Mn(CO3)2 (R-3) was studied in r2SCAN+U+rVV10, where its effective mass of electrons equals 11.00 m_0.
Within DFT-r2SCAN, NaCuPO4 (P2_1/c) is found to have an effective mass of electrons of 12.00 m_0.
AgPd(SO4)2 (P-1) was studied in DFT-r2SCAN, where its effective mass of electrons equals 11.00 m_0.
C26H20MnN10O4S2 (P-1) was studied in r2SCAN+rVV10, where its effective mass of electrons equals 4.80 m_0.